Task: estimate the r2SCAN+DMFT at 600 K with a fixed double counting result for CaCo2Ga3 (space group Cmcm) (remark: with mostly assumed scattering).
Answer: paramagnet's electronic thermal conductivity at 600 K by DMFT 18.2 W/(m K)

Task: estimate the r2SCAN+DMFT at 600 K with a fixed double counting result for GaZnCo2 (space group No. 139) (remark: with mostly assumed scattering).
Answer: paramagnet's electronic thermal conductivity at 600 K by DMFT 41.0 W/(m K)

Q: What does r2SCAN+DMFT at 600 K with a fixed double counting give for ThZr2Co9 (space group R-3m) (remark: with mostly assumed scattering)?
A: The paramagnet's electronic thermal conductivity at 600 K by DMFT is 17.6 W/(m K).

Task: estimate the r2SCAN+DMFT at 600 K with a fixed double counting result for Cr8V (space group No. 139) (remark: with mostly assumed scattering).
Answer: paramagnet's electronic thermal conductivity at 600 K by DMFT 61.2 W/(m K)

Q: What does r2SCAN+DMFT at 600 K with a fixed double counting give for Ru8Co (space group No. 139) (remark: with mostly assumed scattering)?
A: The paramagnet's electronic thermal conductivity at 600 K by DMFT is 129.0 W/(m K).

Task: estimate the r2SCAN+DMFT at 600 K with J = 0.3 eV and a fixed double counting result for Fe3Ni5 (space group Cmmm) (j: 0.3, double counting: fixed, bands: r2scan, kelvin: 600) (remark: with mostly assumed scattering).
Answer: paramagnet's electronic thermal conductivity at 600 K by DMFT 37.1 W/(m K)

Task: estimate the r2SCAN+DMFT at 600 K with a fixed double counting result for FeTaB3 (space group No. 63) (remark: with mostly assumed scattering).
Answer: paramagnet's electronic thermal conductivity at 600 K by DMFT 20.2 W/(m K)

Q: What does r2SCAN+DMFT at 600 K with a fixed double counting give for Mn2Th2C3 (space group No. 12) (double counting: fixed, bands: r2scan, kelvin: 600) (remark: with mostly assumed scattering)?
A: The paramagnet's electronic thermal conductivity at 600 K by DMFT is 11.0 W/(m K).

Q: What does r2SCAN+DMFT at 600 K with a fixed double counting give for Co5Sc6 (space group No. 71) (remark: with mostly assumed scattering)?
A: The paramagnet's electronic thermal conductivity at 600 K by DMFT is 24.4 W/(m K).

Q: What does r2SCAN+DMFT at 600 K give for Ti5Sr5O13 (space group No. 83) (double counting: following, bands: r2scan, kelvin: 600) (remark: with mostly assumed scattering)?
A: The paramagnet's electronic thermal conductivity at 600 K by DMFT is 3.4 W/(m K).

Task: estimate the r2SCAN+DMFT at 600 K with a fixed double counting result for Co3MoTi4 (space group No. 123) (double counting: fixed, bands: r2scan, kelvin: 600) (remark: with mostly assumed scattering).
Answer: paramagnet's electronic thermal conductivity at 600 K by DMFT 25.7 W/(m K)

Task: estimate the r2SCAN+DMFT at 600 K with a fixed double counting result for chromium diboride (CrB2) (space group No. 166) (double counting: fixed, bands: r2scan, kelvin: 600) (remark: with mostly assumed scattering).
Answer: paramagnet's electronic thermal conductivity at 600 K by DMFT 38.6 W/(m K)

Q: What does r2SCAN+DMFT at 600 K with a fixed double counting give for ScCo6Ge6 (space group P6/mmm) (remark: with mostly assumed scattering)?
A: The paramagnet's electronic thermal conductivity at 600 K by DMFT is 22.3 W/(m K).

Q: What does r2SCAN+DMFT at 600 K with a fixed double counting give for Mn2Ta3 (space group No. 139) (double counting: fixed, bands: r2scan, kelvin: 600) (remark: with mostly assumed scattering)?
A: The paramagnet's electronic thermal conductivity at 600 K by DMFT is 39.3 W/(m K).

Q: What does r2SCAN+DMFT at 600 K with J = 0.2 eV and a fixed double counting give for GaCo4Mn3 (space group No. 139) (j: 0.2, double counting: fixed, bands: r2scan, kelvin: 600) (remark: with mostly assumed scattering)?
A: The paramagnet's electronic thermal conductivity at 600 K by DMFT is 24.2 W/(m K).

Q: What does r2SCAN+DMFT at 600 K with a fixed double counting give for Os13Mn3 (space group No. 38) (remark: with mostly assumed scattering)?
A: The paramagnet's electronic thermal conductivity at 600 K by DMFT is 88.7 W/(m K).

Task: estimate the r2SCAN+DMFT at 600 K result for Sc5TiN6 (space group C2/m) (remark: with mostly assumed scattering).
Answer: paramagnet's electronic thermal conductivity at 600 K by DMFT 30.6 W/(m K)

Q: What does r2SCAN+DMFT at 600 K with a fixed double counting give for GaCo4Y4 (space group No. 12) (remark: with mostly assumed scattering)?
A: The paramagnet's electronic thermal conductivity at 600 K by DMFT is 15.5 W/(m K).

Q: What does r2SCAN+DMFT at 600 K give for Ti2Sc2N3 (space group No. 12) (remark: with mostly assumed scattering)?
A: The paramagnet's electronic thermal conductivity at 600 K by DMFT is 17.5 W/(m K) and the paramagnet's power factor at 600 K by DMFT is 0.0 μW/(cm K²).

Q: What does r2SCAN+DMFT at 600 K with a fixed double counting give for Zr3Co8Ga (space group R3m) (remark: with mostly assumed scattering)?
A: The paramagnet's electronic thermal conductivity at 600 K by DMFT is 14.4 W/(m K).

Q: What does r2SCAN+DMFT at 600 K with J = 1.2 eV and a fixed double counting give for MnTi (space group No. 221) (j: 1.2, double counting: fixed, bands: r2scan, kelvin: 600) (remark: with mostly assumed scattering)?
A: The paramagnet's electronic thermal conductivity at 600 K by DMFT is 30.2 W/(m K).